{"formula": "orthorhombic barium gold aluminum germanide Ba₂Au₆AlGe", "sg": "No. 71", "xc": "DFT-r2SCAN", "interband ε2 (3 eV)": 9.7, "interband ε2 (5 eV)": 5.1}
{"formula": "monoclinic barium titanium iridium oxide Ba₂Ti₃Ir₄O₁₈", "sg": "No. 14", "xc": "DFT-r2SCAN", "electrons per atom (filled shells, O 2p)": 4.9, "band centre from the valence band top (filled shells, O 2p) [eV]": -3.86}